Simulation summary

According to r²SCAN, Hf2Si (I4/mcm) has an electronic density of states near the Fermi level (within about 0.2 eV) of 0.343 states/eV per atom. At the r2SCAN+SOC level, In2Au2MgCa (P-3m1) (keeping the SrMgAu2In2 lattice) shows an electronic density of states near the Fermi level (within about 0.2 eV) of 0.355 states/eV per atom. At the GGA-PBEsol level, TiSn (P6/mmm) shows an electronic density of states near the Fermi level (within about 0.2 eV) of 1.095 states/eV per atom, a spin polarization near the Fermi level of -10.47 %, a highest spin magnetic moment among all atomic sites of 0.104 Bohr magnetons, an isotropically averaged Drude plasma energy of 3.327 eV, an intraband plasma frequency ωp (E ∥ ab) of 3.712 eV and a c-axis Drude plasma frequency of 2.377 eV. According to r2SCAN+D3(BJ)-ATM, MoP (P-6m2) has an electronic density of states near the Fermi level (within about 0.2 eV) of 0.368 states/eV per atom, a mean Fermi speed of 6.457 10⁵ m/s, an isotropically averaged Drude plasma energy of 5.590 eV, an intraband plasma frequency ωp (E ∥ ab) of 5.277 eV, a c-axis Drude plasma frequency of 6.168 eV and an orientation-averaged ρλ product of 11.26 10⁻¹⁶ Ω m². At the PBEsol+SOC level, Cu2TiMg (P4/mmm) shows an electronic density of states near the Fermi level (within about 0.2 eV) of 0.675 states/eV per atom, a highest spin magnetic moment among all atomic sites of 0.284 Bohr magnetons and a maximum magnitude of the site-projected orbital moment of 0.003 Bohr magnetons. At the v2-sregTM level, FeB-type TiSi (Pnma) (biaxially strained by +1.6% in the (100) plane, cell otherwise fixed) shows an electronic density of states near the Fermi level (within about 0.2 eV) of 0.308 states/eV per atom. According to DFT-LDA, MgTiPtZn (F-43m) has an electronic density of states near the Fermi level (within about 0.2 eV) of 0.500 states/eV per atom and a mean Fermi speed of 2.904 10⁵ m/s. At the DFT-LDA level, CuAsS (P-3m1) (-2.4% biaxial strain parallel to (10-10)) shows an electronic density of states near the Fermi level (within about 0.2 eV) of 0.244 states/eV per atom, an energy relative to the unstrained structure of 8.037 meV atom⁻¹ and an average in-plane normal stress (+ tensile, − compressive) of -3.137 GPa. According to GGA-PBEsol, Heusler SnCuRh2 has an electronic density of states near the Fermi level (within about 0.2 eV) of 0.398 states/eV per atom and a mean Fermi speed of 5.112 10⁵ m/s. At the GGA-PBEsol level, AlAgRu4Mo2 (R-3m) (-3.6% strain along the [0001] axis, no transverse cell relaxation) shows an electronic density of states near the Fermi level (within about 0.2 eV) of 0.341 states/eV per atom, an energy relative to the unstrained structure of 26.57 meV atom⁻¹ and a uniaxial stress σ (positive in tension) of -17.63 GPa. According to vdW-DF-cx, RhYP (P-62m) has an electronic density of states near the Fermi level (within about 0.2 eV) of 0.709 states/eV per atom. At the HSE level, ZnAu2Pt (P4mm) shows an electronic density of states near the Fermi level (within about 0.2 eV) of 0.245 states/eV per atom and a mean Fermi speed of 10.83 10⁵ m/s. At the HSE level, In3Ti (I4/mmm) shows an electronic density of states near the Fermi level (within about 0.2 eV) of 0.364 states/eV per atom, a mean Fermi speed of 6.259 10⁵ m/s, a G_Hill of 46.13 GPa, a Hill Young's modulus EH of 116.9 GPa, a C11 of 138.0 GPa and a C12 of 81.36 GPa. According to PBEsol+SOC, Al2CuRu (Fm-3m) has an electronic density of states near the Fermi level (within about 0.2 eV) of 0.403 states/eV per atom. At the r²SCAN level, Al2GaPt (Cmcm) shows an electronic density of states near the Fermi level (within about 0.2 eV) of 0.232 states/eV per atom. At the DFT-LDA level, hcp Fe (-1.5% biaxial strain parallel to (11-20)) shows an electronic density of states near the Fermi level (within about 0.2 eV) of 1.091 states/eV per atom, a mean Fermi speed of 4.044 10⁵ m/s, an energy relative to the unstrained structure of 10.22 meV atom⁻¹ and an average in-plane normal stress (+ tensile, − compressive) of -11.63 GPa. According to GGA-PBEsol, GaCoMn2 (F-43m) (+2.4% biaxial strain parallel to (111)) (remark: doubtful) has an electronic density of states near the Fermi level (within about 0.2 eV) of 0.323 states/eV per atom, a mean Fermi speed of 1.692 10⁵ m/s, a spin polarization near the Fermi level of 79.17 %, a highest spin magnetic moment among all atomic sites of 2.707 Bohr magnetons, an energy relative to the unstrained structure of 16.73 meV atom⁻¹ and an average in-plane normal stress (+ tensile, − compressive) of 9.357 GPa. According to DFT-LDA, CuPtScMg (F-43m) has an electronic density of states near the Fermi level (within about 0.2 eV) of 0.567 states/eV per atom and a mean Fermi speed of 6.117 10⁵ m/s. According to GGA-PBEsol, A15 PtTi3 (shear strain of +1.5% between the [001] and [110] directions) has an electronic density of states near the Fermi level (within about 0.2 eV) of 1.215 states/eV per atom, an energy relative to the unstrained structure of 0.555 meV atom⁻¹ and a shear stress of 0.828 GPa. At the vdW-DF3-opt2 level, ZnTiHf (P4/nmm) shows an electronic density of states near the Fermi level (within about 0.2 eV) of 0.986 states/eV per atom. At the TM level, LiAuSrSi2 (I-4m2) shows an electronic density of states near the Fermi level (within about 0.2 eV) of 0.333 states/eV per atom. According to HSEsol, LaPd2Al3 (P6/mmm) has an electronic density of states near the Fermi level (within about 0.2 eV) of 0.286 states/eV per atom. At the r2SCAN+SOC level, CuAl2-type NiTa2 (I4/mcm) (+2% biaxial strain parallel to (100)) shows an electronic density of states near the Fermi level (within about 0.2 eV) of 0.868 states/eV per atom, an energy relative to the unstrained structure of 13.24 meV atom⁻¹ and an average in-plane normal stress (+ tensile, − compressive) of 6.751 GPa. According to HSE, ordered Sn0.8Ge0.1Si0.1 (I-4) has an electronic density of states near the Fermi level (within about 0.2 eV) of 0.009 states/eV per atom. At the HSE level, Bi2SmO4Cl (P4/mmm) shows an electronic density of states near the Fermi level (within about 0.2 eV) of 0.294 states/eV per atom, a spin polarization near the Fermi level of 100 % and a highest spin magnetic moment among all atomic sites of 4.978 Bohr magnetons. According to LDA (VWN), ordered Ta0.5Nb0.5 (Fd-3m) has an electronic density of states near the Fermi level (within about 0.2 eV) of 1.422 states/eV per atom and a mean Fermi speed of 5.400 10⁵ m/s. According to sX-LDA, AlTaHf2C4 (Pmmm) has an electronic density of states near the Fermi level (within about 0.2 eV) of 0.104 states/eV per atom. At the DFT-LDA level, GaV2 (I4/mmm) shows an electronic density of states near the Fermi level (within about 0.2 eV) of 0.881 states/eV per atom and a mean Fermi speed of 2.723 10⁵ m/s. According to r²SCAN, WTiC (P31m) has an electronic density of states near the Fermi level (within about 0.2 eV) of 0.440 states/eV per atom. According to mBEEF, RaRbF6 (Pm-3) (-2% [001] uniaxial strain) has an electronic density of states near the Fermi level (within about 0.2 eV) of 1.361 states/eV per atom. According to LDA (VWN), ZnTiGe (P-6m2) has an electronic density of states near the Fermi level (within about 0.2 eV) of 0.718 states/eV per atom and a mean Fermi speed of 3.112 10⁵ m/s. At the HSE level, Ti2Se (P63/mmc) (-3.6% biaxial strain in the (0001) plane) shows an electronic density of states near the Fermi level (within about 0.2 eV) of 0.356 states/eV per atom, an energy relative to the unstrained structure of 32.90 meV atom⁻¹ and an average in-plane normal stress (+ tensile, − compressive) of -9.362 GPa.